{"compound": "rutile SnO2", "space_group": "P42/mnm", "system": "Al on Sn's site, net spin 1 μB at charge 0 and 0 μB at charge -1", "method": "HSE06", "remark": "the carrier changes its orbital on the way; from an extrapolated curve; such barriers missed their lab check, and real ones can be far lower", "Marcus barrier for electron capture in charge state 0 [eV]": 0.19, "classical thermal barrier for hole capture from the 1D configuration-coordinate model, starting charge state -1 [eV]": 0.02, "ΔEb for h⁺ capture (Marcus), initial charge state -1 [eV]": 0.03}
{"compound": "Pca2_1 ZrO2 (001) slab in vacuum (6 cation layers)", "system": "polar axis [001], 1×2 slab with 2 OH⁻ added to the positively poled face and 2 H⁺ to the negatively poled face, 2 Zr replaced by Nd and 1 O removed per 53 Å² cell, Nd in the outermost cation layer of the positively poled face", "method": "r2SCAN on r2SCAN+rVV10 geometries", "remark": "the same calculation in r2SCAN+rVV10 missed its lab check; includes a lasting rearrangement of the host; includes a rearrangement of a face with the dopants in the middle", "segregation energy relative to the film centre, negative if favourable [eV per Nd]": -0.552}
{"compound": "amorphous Ga-Zn oxide (Ga:Zn = 1:5)", "system": "Ga atom (bonded to 4 O at 1.82 to 1.92 Å), defect-free, quenched sample 5", "method": "HSE06 on r2SCAN geometries", "remark": "such values missed their lab check; a learned potential made the glass", "⁷¹Ga C_Q [MHz]": -22.4}
{"compound": "MgZn7Se8", "space_group": "F-43m", "system": "interstitial C, an ordered alloy", "method": "DD-RSH-CAM", "remark": "a lower state may be missing; this method missed its lab check", "(3+/2+) CTL above the VBM [eV]": 0.52, "(3+/2+) CTL below the CBM [eV]": 2.68, "(2+/+) CTL above the VBM [eV]": 0.88, "(2+/+) CTL below the CBM [eV]": 2.32, "(+/0) CTL above the VBM [eV]": 1.34, "donor ionization energy (+/0) [eV]": 1.86}
{"compound": "amorphous In2O3", "system": "In atom (with a share of the trapped electrons; neighbours O at 2.08, 2.13, 2.17 and 2.59 Å; nearest metal In at 2.89 Å; 1.43 Å from the defect) at an O vacancy with one H 3.3 Å away (charge -1; as H on metal; the missing O was bonded to 3 In; the metals nearest to the vacant site are In at 1.4 Å, In at 1.9 Å, In at 2.3 Å, In at 3.1 Å and In at 3.8 Å)", "method": "r2SCAN ΔSCF", "remark": "not checked against measurements; a learned potential made the glass; metals trap two of the electrons, and in HSE06 such forms are almost never as stable as charge +1; without the cell's charged background, about 0.2 eV higher per unit of positive charge", "In 3d XPS binding energy shift vs. the mean over In atoms in the defect-free film [eV]": -0.07}
{"compound": "CaF2(111) surface", "system": "ligand transfer F* + SiCl2(CH3)2 → Cl* + SiFCl(CH3)2, which hands Cl to a top Ca atom (originally bonded to 7 F), surface area of 1.52 nm² per cell", "method": "r2SCAN+rVV10", "remark": "this method missed its lab check on barriers; a lower path may exist", "Ea from the adsorbed state [eV]": 0.46, "relative energy of the transition state, with the separated reactants as zero [eV]": -0.02, "Ea,rev (from the adsorbed products) [eV]": 1.20, "overall barrier including desorption (largest rise from any state to a later one) [eV]": 0.56}
{"compound": "diamond(111), with one H on each top C atom, after adsorbing 13.7 H per nm²", "system": "reaction H(g) → H(surface), surface area of 0.88 nm² per cell", "method": "r2SCAN+rVV10", "remark": "this method missed its lab check on metals; a rebuilt layer, which a real surface needn't reach", "coverage-averaged reaction energy, 0 → this coverage [eV]": -2.21}
{"compound": "ordered GeSe0.25S0.75", "space_group": "P-1, no. 2", "system": "F_S center, ordered compound, not a random alloy, Wyckoff site 2i, 3 × Ge at d_avg = 2.44 Å", "method": "HSE06", "remark": "this method missed its lab check", "(+/-) CTL above the VBM [eV]": 1.02, "(+/-) CTL below the CBM [eV]": 0.62}